compound & symmetry & case & experimental value & theory & remark & result \\
\hline
SnSiC$_2$ & P-4m2, tetragonal & +0.5% biaxial strain in the (100) plane & - & DFT-PBEsol & without LO-TO splitting & top zone-centre optical mode 700 cm-1 \\
Sc$_2$CuS$_3$Se & P-6m2, hexagonal & -0.75% uniaxial strain along [11-20] & - & PBE+D3(BJ) & - & atomic volume 20.8 Å³ per atom \\
MoP & I4$_1$md, tetragonal & on the lattice of TaP & - & DFT-PBE & - & mean nearest-neighbour (NN) spacing 2.536 angstrom; ⟨d$_{NN}$⟩ (Mo site, 6-fold coordination) 2.539 angstrom \\
Gd$_4$IrNi$_6$Si$_6$ & Im-3m, cubic & - & - & PBE+U & - & atomic volume 15.7 Å³ per atom \\
WS$_2$ & Pa-3, cubic & - & WS2 (P63/mmc): bulk modulus = 61 GPa & vdW-DF-cx & - & bulk modulus B 163 GPa \\
MoWTe$_4$ & - & two-dimensional crystal & - & HSE06@PBE & - & theoretical E$_{gap}$ 1.70 eV \\
AuAsP2S7 & C2 & - & - & r2SCAN+rVV10 & - & theoretical E$_{gap}$ 1.14 eV \\
K$_3$Re$_2$OBr$_{10}$ & I4/mmm, tetragonal & -1% uniaxial strain along [001] & - & DFT-PBEsol & - & atomic volume 30.0 Å³ per atom \\